Simulation summary

DFT (r2SCAN) gives the 193Ir Mössbauer spectrum of IrGe2 (Pnnm) an Ir quadrupole splitting of -2.36 mm/s, an electric field gradient (EFG) V_zz at iridium nuclei of -14.1 ×10²¹ V/m² and a η of the EFG at Ir of 0.72. DFT (r2SCAN) predicts that orthorhombic PtPd3Sb2 (Cmc2_1) has an electric field gradient (EFG) V_zz at platinum nuclei of -7.45 ×10²¹ V/m² and a η of the EFG at Pt of 0.91. r2SCAN+rVV10 with HSE06 band edges gives a film of Hf(0001) [P6_3/mmc] on CaMg2Bi2(0001) [P-3m1] (remark: this method failed a lab check: a barrier's change between two metals on one substrate) a barrier height Φ_Bp of 0.06 eV. DFT (r2SCAN) predicts that tetragonal RhV8 (I4/mmm) has an elastic shear modulus of 52.0 GPa, a Young's modulus of elasticity of 144 GPa, a Poisson ratio of 0.38 and a universal anisotropy of 0.95. r2SCAN shifted to the HSE06 gap predicts that Ca5NbN4F2 (Amm2) has a n_∞ of 2.44, a high-frequency dielectric constant of 5.98, a real part of the complex refractive index at 589 nm of 1.86, a long-wavelength refractive-index anisotropy of 0.300, a refractive-index anisotropy at 589 nm of 1.164 and an E_onset (direct absorption, α = 1/μm) of 1.22 eV. DFT (r2SCAN) gives monoclinic Ti2Y2O7 (C2/m) (at 300 K) an anharmonic phonon linewidth as a percentage of phonon frequency (weighted by heat capacity) of 4.6. DFT (r2SCAN) gives tetragonal Ga4Ir5Co (P4/mmm) a PDOS(E_F) of cobalt 3d orbitals per eV per atom of Co of 1.18, a PDOS(E_F) of iridium 5d orbitals per eV per atom of Ir of 0.23, a PDOS(E_F) of gallium 4s orbitals per eV per atom of Ga of 0.035 and a PDOS(E_F) of gallium 4p orbitals per eV per atom of Ga of 0.049. DFT (r2SCAN) gives the 193Ir Mössbauer spectrum of Ni3Ir2 (R-3m) an Ir quadrupole splitting of 0.96 mm/s, an electric field gradient (EFG) V_zz at iridium nuclei of 6.24 ×10²¹ V/m² and a η of the EFG at Ir of 0.00. r2SCAN with HSE06 band edges predicts that La_Ba in orthorhombic Nb2BaO6 (Pbam) (in the growth that favours it most) (remark: further charges may be stable) has a ΔE_f(q = +1) with the Fermi energy at the VBM of -2.94 eV. DFT (r2SCAN) predicts that rhombohedral ScNb3P6O24 (R3) (at 300 K) has a lattice contribution to the thermal conductivity along a within one grain of size 100 nm of 1.7 W/mK, a lattice thermal conductivity along the b axis within a single 100 nm grain of 1.7 W/mK and a κ_L ∥ c (within one 100 nm grain) of 1.5 W/mK. DFT (r2SCAN) gives MnFe14Si (Cmmm) a Young's modulus of elasticity of 180 GPa and a universal anisotropy of 1.5. DFT (r2SCAN) predicts that orthorhombic ZnCuPt2Hf2 (Ibam) has an electric field gradient (EFG) V_zz at hafnium nuclei of 10.7 ×10²¹ V/m², a η of the EFG at Hf of 0.01, an absolute value of eQV_zz/h at the hafnium nucleus of 874 MHz, a highest NQR transition frequency for Hf of 187 MHz, an electric field gradient (EFG) V_zz at platinum nuclei of -18.4 ×10²¹ V/m² and a η of the EFG at Pt of 0.11. DFT (r2SCAN) gives V7Si (I4/mmm) a maximum ρλ over the transport axes of 13.0 ×10⁻¹⁶ Ω m². r2SCAN with HSE06 band edges predicts that O_i in monoclinic Ca2Ge3O8 (C2/m) has an E(2+/+) - E_VBM of 0.77 eV. r2SCAN+SOC predicts that orthorhombic CoMn2 (Cmcm) has an orbital moment μ_L of Co for spins parallel to the a axis of 0.050 μB and an orbital moment per Co atom (M ∥ c) of 0.050 μB. r2SCAN+rVV10 gives hexagonal TlCs6Te4 (P6_3mc) a NN Tl–Te separation of 3.06 Å and a NN Cs–Te separation of 3.74 Å. r2SCAN+rVV10 gives the CdSnAs2(110) [I-42d]/Sb2TeSe2(0001) [R3m] interface an interface dipole Δ of 0.16 eV. r2SCAN+SOC predicts that rhombohedral Zn2Ni15Zr2 (R-3m) has a magneto-crystalline anisotropy energy E_MCA of 0.020 meV per magnetic atom. DFT (r2SCAN) predicts that tetragonal Pt2VTa (P4/mmm) has an electric field gradient (EFG) V_zz at platinum nuclei of -12.9 ×10²¹ V/m² and a η of the EFG at Pt of 0.06. DFT (r2SCAN) predicts that LiAsSe2 (Cc) has an effective mass of the hole polaron of 0.76 m_e. DFT (r2SCAN) gives Mg2Si (Fm-3m) an effective mass of the hole polaron of 0.40 m_e. r2SCAN+U predicts that triclinic LiMnC2O6 (P-1) (at 300 K) has an anharmonic phonon linewidth as a percentage of phonon frequency (weighted by heat capacity) of 3.2. DFT (r2SCAN) gives Au-197 Mossbauer data on orthorhombic AlAuAg (Cmcm) an Au quadrupole splitting of 0.78 mm/s, an electric field gradient (EFG) V_zz at gold nuclei of 6.93 ×10²¹ V/m² and a η of the EFG at Au of 0.62. DFT (r2SCAN) gives ScIrB4 (Pbam) an electric field gradient (EFG) V_zz at iridium nuclei of -3.68 ×10²¹ V/m² and a η of the EFG at Ir of 0.57.